Calculated properties

Within r2SCAN+rVV10, TeS7Cl2 (Pnma) is found to have an effective mass of electrons along the crystallographic c axis of 1.8 m_0, a me* along b of 2.1 m_0 and an a-axis electron effective mass of 4.8 m_0.
Within DFT (r2SCAN), tetragonal WPd₆Ag (P4/mmm) is found to have an interband part of Im ε(ω) at a photon energy of 3 eV of 20 and an interband part of Im ε(ω) at a photon energy of 5 eV of 6.6.
Within DFT (r2SCAN), Mg8RhBi2 (C2/m) is found to have a CIELAB lightness L* of 81, an a* of -2, a b* value of 0.00 and a C* value in CIELAB color space of 2.
Within DFT (r2SCAN), orthorhombic Zr₃Co₂Ir (Cmmm) is found to have an interband part of Im ε(ω) at a photon energy of 3 eV of 18 and an interband part of Im ε(ω) at a photon energy of 5 eV of 13.
monoclinic ScPtGaSi (C2/m) was studied in DFT (r2SCAN), where its density of states at the Fermi level with spin-orbit coupling equals 0.28 per eV per atom.
tetragonal AmOI (P4/nmm) was studied in r2SCAN+rVV10, where its saturation magnetisation μ_0M_s equals 0.95 T and its electron spin polarisation at εF equals 100 %.
Within DFT (r2SCAN), Ba2Fe2OSe2F2 (I4/mmm) is found to have a mean Bader charge on barium atoms of 1.59 e, a mean Bader charge on iron atoms of 1.15 e, a mean Bader charge on oxygen atoms of -1.35 e, a mean Bader charge on selenium atoms of -1.21 e and a mean Bader charge on fluorine atoms of -0.85 e.
Within r2SCAN+rVV10, rhombohedral CaHgGa₂Cl₈ (R3̄) is found to have an E_form of -1.59 eV per atom.
rhombohedral Sc₄Hf₃TiN₈ (R3̄m) was studied in DFT (r2SCAN), where its ħω_p (intraband, unscreened) equals 5.74 eV, its lowest of the three principal unscreened plasma energies equals 5.65 eV, its energy of the lowest plasmon mode equals 2.37 eV, its width of the transparent window on the high-energy side of the plasmon equals 0.29 eV, its localized surface plasmon resonance quality factor −ε1/ε2 at 633 nm equals 3.0 and its fraction of incident sunlight absorbed by an opaque specimen equals 34 %.
tetragonal SrPaMo₂O₈ (I4̄) was studied in r2SCAN+U, where its effective hole mass parallel to the ab plane equals 3.8 m_0 and its effective hole mass along the crystallographic c axis equals 16 m_0.
Within DFT (r2SCAN), monoclinic FeAuO (Cm) is found to have a number of 3d electrons per iron atom in filled states of 6.2, an occupied Fe 3d band center relative to the Fermi level of -4.42 eV, a number of 5d electrons per gold atom in filled states of 9.8, an occupied Au 5d band center relative to the Fermi level of -4.12 eV, a number of 2p electrons per oxygen atom in filled states of 5.1 and an occupied O 2p band center relative to the Fermi level of -5.85 eV.
trigonal ZnHfCl₆ (P3̄1c) was studied in r2SCAN + spin-orbit coupling, where its valence-band spin splitting equals 0.00 meV, its valence-band spin-splitting constant equals 0.00 eV Å, its magnitude of the conduction-band spin splitting equals 0.00 meV and its spin-splitting strength α in the conduction band equals 0.00 eV Å.
teepleite (Na₂[B(OH)₄]Cl) was studied in DFT (r2SCAN), where its band gap Eg neglecting spin-orbit coupling (r2SCAN) equals 5.53 eV.
Within DFT (r2SCAN), orthorhombic RhAgZn₆ (Pmm2) is found to have a C44 of 26.3 GPa, a C55 of 52.2 GPa and a C66 of 34.4 GPa.
orthorhombic BaAg₆In₆ (Immm) was studied in DFT (r2SCAN), where its width of the energy range where the principal components of Re ε differ in sign equals 0.00 eV and its average imaginary part of the interband relative permittivity (800–2500 nm) equals 58.
Within DFT (r2SCAN), monoclinic FeCoB₂ (P2₁/m) is found to have a B–B nearest-neighbor distance of 1.78 angstrom, a shortest Co–B bond length of 2.10 angstrom and a shortest Fe–B bond length of 2.10 angstrom.